Calculated properties

Li4NiPdAs4 in C2/m, (001) plane strained biaxially by -0.5% by DFT-PBEsol → longest distance from Ni to its first shell of neighbours 2.727 Å, strain normal to the (001) plane 0.228 %
FeCoNi in Amm2, (001) plane strained biaxially by +3% by DFT-PBEsol → longest distance from Ni to its first shell of neighbours 2.543 Å, strain normal to the (001) plane -2.522 %
CoPdNi2 in Pmm2, -2.4% biaxial strain in the (010) plane by DFT-PBEsol → longest distance from Ni to its first shell of neighbours 2.564 Å, strain normal to the (010) plane 1.913 %
Mn5NiSnGe in Amm2, -1% strain applied along the [001] axis by DFT-PBE → longest distance from Ni to its first shell of neighbours 2.782 Å, mean transverse strain 0.282 %
Mn2Fe2PdNi3 in Pmmm, -0.75% strain applied along the [010] axis by DFT-PBE → longest distance from Ni to its first shell of neighbours 2.688 Å, mean transverse strain 0.280 %
PdNi6In5 in Imm2, (001) plane strained biaxially by -1% by DFT-PBEsol → longest distance from Ni to its first shell of neighbours 2.666 Å, strain normal to the (001) plane 0.885 %
Ni2Ge in Pnma, -2.25% biaxial strain in the (001) plane by DFT-PBE → longest distance from Ni to its first shell of neighbours 2.804 Å, strain normal to the (001) plane 2.805 %
FeNiB in Fmmm, -1% biaxial strain in the (010) plane by DFT-PBE → longest distance from Ni to its first shell of neighbours 2.684 Å, strain normal to the (010) plane 0.728 %
RuCoNiSi6 in Imm2, at p = 8 GPa by DFT-PBEsol → longest distance from Ni to its first shell of neighbours 2.316 Å, change in volume -3.889 %
PtNi4Zn5 in C2/m, +3% strain applied along the [100] axis by DFT-PBEsol → longest distance from Ni to its first shell of neighbours 2.709 Å, mean transverse strain -1.075 %
Fe3NiB4 in Cm, +1% strain applied along the [100] axis by DFT-PBE → longest distance from Ni to its first shell of neighbours 2.245 Å, mean transverse strain -0.298 %
PtNiGeSi in Pmn21, -1.5% strain applied along the [010] axis by DFT-PBEsol → longest distance from Ni to its first shell of neighbours 2.949 Å, mean transverse strain 0.623 %
B31 nickel monosilicide by DFT-PBEsol → longest distance from Ni to its first shell of neighbours 2.660 Å
orthorhombic NiGe in Pnma, at 9 GPa by DFT-PBE → longest distance from Ni to its first shell of neighbours 2.754 Å, change in volume -5.702 %
PdNi7Si8 in Cm, -1% biaxial strain in the (001) plane by DFT-PBEsol → longest distance from Ni to its first shell of neighbours 2.733 Å, strain normal to the (001) plane 1.057 %
PdNi3Ge4 in Pm, -2.4% strain applied along the [100] axis by DFT-PBE → longest distance from Ni to its first shell of neighbours 2.921 Å, mean transverse strain 0.915 %
CaHfNi4Si4 in C2/m, +1% strain applied along the [100] axis by DFT-PBEsol → longest distance from Ni to its first shell of neighbours 2.323 Å, mean transverse strain -0.359 %
Ti3NiSi4 in Pm, +0.5% strain applied along the [010] axis by DFT (LDA) → longest distance from Ni to its first shell of neighbours 2.838 Å, mean transverse strain -0.265 %
MnFePtNi in Pmmm, (001) plane strained biaxially by +1.5% by DFT-PBE → longest distance from Ni to its first shell of neighbours 2.671 Å, strain normal to the (001) plane -1.916 %
MnFe4Pt2Ni3 in Pm, +0.5% strain applied along the [010] axis by DFT-PBE → longest distance from Ni to its first shell of neighbours 2.695 Å, mean transverse strain -0.136 %
FePtAuNi in Pmmm by DFT-PBE → longest distance from Ni to its first shell of neighbours 2.767 Å
Zr2PtNiSi4 in Pm, -2% biaxial strain in the (001) plane by DFT-PBE → longest distance from Ni to its first shell of neighbours 2.647 Å, strain normal to the (001) plane 2.376 %
Ni3Sn2Sb2 in Cm, (001) plane strained biaxially by -2.4% by DFT-PBEsol → longest distance from Ni to its first shell of neighbours 2.812 Å, strain normal to the (001) plane 2.563 %
Pt3NiGeSi3 in Pm, at p = 5 GPa by DFT-PBEsol → longest distance from Ni to its first shell of neighbours 2.879 Å, change in volume -2.482 %